Computed values

Crystal	Symmetry	Method	Bulk modulus [GPa]
hexagonal ScRuSi	P6̄2m	r2SCAN	170
PbZrO4	P2/c	r2SCAN	150